{"formula": "Cu2GeTe3", "sg": "Imm2, no. 44", "xc": "mBEEF", "N(E) within ~0.2 eV of EF [states/eV per atom]": 0.155}
{"formula": "Al2Hf3B4", "sg": "R32, no. 155", "case": "+0.8% [1-100] uniaxial strain", "xc": "r²SCAN+SOC", "N(E) within ~0.2 eV of EF [states/eV per atom]": 0.112, "E_strained − E_unstrained [meV atom⁻¹]": 0.743, "axial stress under uniaxial loading (tensile positive) [GPa]": 2.354}
{"formula": "ZnCoPtZr", "sg": "I-4m2, no. 119", "xc": "r²SCAN", "N(E) within ~0.2 eV of EF [states/eV per atom]": 0.324, "Fermi velocity averaged over the Fermi surface [10⁵ m/s]": 5.095, "electron spin polarization in an energy window around EF [%]": 71.35, "highest spin moment of any atom [μ_B]": 1.455}
{"formula": "Ru3Ta2Y", "sg": "P4/mmm, no. 123", "xc": "LAK", "N(E) within ~0.2 eV of EF [states/eV per atom]": 0.693}
{"formula": "ScLaSbTe", "sg": "R3m, no. 160", "xc": "r²SCAN+SOC", "N(E) within ~0.2 eV of EF [states/eV per atom]": 0.478, "Fermi velocity averaged over the Fermi surface [10⁵ m/s]": 5.326}
{"formula": "Hf2CN", "sg": "Pmma, no. 51", "case": "in the unit cell of Nb2CN", "xc": "HSEsol", "N(E) within ~0.2 eV of EF [states/eV per atom]": 0.261}
{"formula": "half-Heusler BiPtLu", "xc": "GGA-PBEsol", "N(E) within ~0.2 eV of EF [states/eV per atom]": 0.066, "Voigt–Reuss–Hill shear modulus [GPa]": 45.08, "VRH Young's modulus [GPa]": 118.2, "c11 [GPa]": 161.8, "c12 [GPa]": 75.20, "c44 [GPa]": 46.30}
{"formula": "InAgAuMg", "sg": "F-43m, no. 216", "xc": "GGA-PBEsol", "N(E) within ~0.2 eV of EF [states/eV per atom]": 0.230, "Fermi velocity averaged over the Fermi surface [10⁵ m/s]": 13.18, "Voigt–Reuss–Hill shear modulus [GPa]": 20.50, "VRH Young's modulus [GPa]": 57.30, "c11 [GPa]": 98.15, "c12 [GPa]": 90.58}
{"formula": "RhMoZrHf", "sg": "P4mm, no. 99", "case": "P = 3 GPa", "xc": "HSE", "N(E) within ~0.2 eV of EF [states/eV per atom]": 0.611, "Fermi velocity averaged over the Fermi surface [10⁵ m/s]": 4.310}
{"formula": "Sn2Au", "sg": "R-3m, no. 166", "xc": "HSE", "remark": "doubtful", "N(E) within ~0.2 eV of EF [states/eV per atom]": 0.480, "Fermi velocity averaged over the Fermi surface [10⁵ m/s]": 10.52}
{"formula": "TaNbCSn", "sg": "P-3m1, no. 164", "xc": "GGA-PBEsol", "N(E) within ~0.2 eV of EF [states/eV per atom]": 0.412, "Voigt–Reuss–Hill shear modulus [GPa]": 91.30, "VRH Young's modulus [GPa]": 235.0, "c11 [GPa]": 286.3, "c12 [GPa]": 109.3, "c13 [GPa]": 145.1}
{"formula": "NbHfC2", "sg": "R3m, no. 160", "xc": "TM", "N(E) within ~0.2 eV of EF [states/eV per atom]": 0.511, "Fermi velocity averaged over the Fermi surface [10⁵ m/s]": 3.036}